DFT results

compound	space group	functional	formation energy per sulfur atom in the random phase approximation [eV]
Ag3RuS8	P2/m	derived from the RPA on formation and cohesion (on r2SCAN's orbitals)	-0.18
HgCu₃S₈	R3̄, #148	derived from the RPA on formation and cohesion (on r2SCAN's orbitals)	-0.18
ordered Ta₀.₅Nb₀.₅WS₄	Pmm2, #25	derived from the RPA on formation and cohesion (on r2SCAN's orbitals)	-1.50
SnS3	P21/m	derived from the RPA on formation and cohesion (on r2SCAN's orbitals)	-0.48
CuS₂ (copper disulphide)	Pnma, #62	derived from the RPA on formation and cohesion (on r2SCAN's orbitals)	-0.18